Calculated properties

HSE06 run on SiONH (P-62c) finished: calculated least direct gap = 6.01 eV
r2SCAN run on tetragonal Ti3NbSe2 (P4mm, tetragonal) finished: formation energy = -0.8 eV per atom
optB86b-vdW run on monoclinic hafnium tritelluride (P2_1/m, monoclinic) finished: density = 8.11 g/cm³, energy above competing phases = -7 meV/atom, states at Fermi level = 0.33 per eV per atom
r2SCAN+rVV10 run on monoclinic AuVSe3 (C2/m, monoclinic) (remark: the magnetic order is undecided) finished: largest atomic moment = 1.38 μB, magnetisation = 0.11 T, size of the spin polarisation at Fermi level = 55 %, lead of parallel spins over the best other order = 1 meV per magnetic atom
r2SCAN run on rhombohedral SrCdInBi2 (R-3m, rhombohedral), (10-17)-oriented surface finished: surface energy = 0.3 J/m²
r2SCAN run on rhombohedral Rh5AuC4 (R-3m, rhombohedral) finished: density = 10.43 g/cm³, energy above competing phases = 277 meV/atom, cohesive energy = 5.83 eV/atom, states at Fermi level = 0.66 per eV per atom
r2SCAN run on tetragonal Sc2AlSi2 (P4/mbm, tetragonal) finished: shear modulus = 80.3 GPa, Young's modulus = 193 GPa
r2SCAN+U run on orthorhombic V4O9(OH) (Aem2, orthorhombic) finished: density = 3.28 g/cm³, energy above competing phases = 38 meV/atom
r2SCAN+U+rVV10 run on triclinic Mn3Si4O12 (P-1, triclinic) finished: magnetic moment = 0.0 μB per atom
r2SCAN run on orthorhombic Cu2Au4O3 (Amm2, orthorhombic) (remark: the magnetic order is undecided) finished: largest atomic moment = 0.89 μB, magnetisation = 0.05 T, size of the spin polarisation at Fermi level = 10 %
r2SCAN run on CaOs2O6 (Pnma) finished: largest atomic moment = 1.01 μB, magnetisation = 0.00 T
r2SCAN+U run on orthorhombic Mg2FeGaMo2O8 (Imm2, orthorhombic) finished: shear modulus = 75 GPa, Young's modulus = 197 GPa
r2SCAN+rVV10 run on orthorhombic TiAlAs2 (Cmc2_1, orthorhombic) finished: formation energy = -0.6 eV per atom
r2SCAN run on cubic La3Os3O11 (Pn-3, cubic) finished: density = 9.19 g/cm³, energy above competing phases = 34 meV/atom, cohesive energy = 6.29 eV/atom, states at Fermi level = 0.08 per eV per atom
r2SCAN+rVV10 run on orthorhombic Be2CON2 (Pmn2_1, orthorhombic) finished: calculated least direct gap = 2.50 eV
r2SCAN+rVV10 run on monoclinic Y2ZrGeSe6 (P2_1/m, monoclinic), no spin finished: volume = 25 Å³ per atom
r2SCAN+rVV10 run on tetragonal Mg9N2Te6 (P-4m2, tetragonal) finished: magnetic moment = 0.0 μB per atom
r2SCAN run on tetragonal NaPbSmO4 (P4_122, tetragonal), (111)-oriented surface (remark: may be polar) finished: surface energy = 0.9 J/m²
r2SCAN+rVV10 run on CoAs (I4/mmm) finished: density = 6.36 g/cm³, cohesive energy = 4.04 eV/atom, states at Fermi level = 0.431 per eV per atom; vs measured: CoAs (orthorhombic, Pnma): density = 8.22 g/cm³ (298 K)
r2SCAN run on cubic Ti4Ni3Sn4 (P-43m, cubic), (100)-oriented surface, another cut, no spin finished: surface energy = 1.4 J/m²
r2SCAN run on orthorhombic Sr2Zn2TiN4 (Aea2, orthorhombic) finished: volume = 14 Å³ per atom
r2SCAN run on Zr2TaSe (P4/nmm) finished: volume = 21 Å³ per atom
r2SCAN run on Y3ScO6 (Ia-3) finished: volume = 14 Å³ per atom
r2SCAN+rVV10 run on monoclinic ScMn3P3 (Cm, monoclinic) finished: density = 4.66 g/cm³, energy above competing phases = 87 meV/atom, cohesive energy = 4.43 eV/atom, states at Fermi level = 0.47 per eV per atom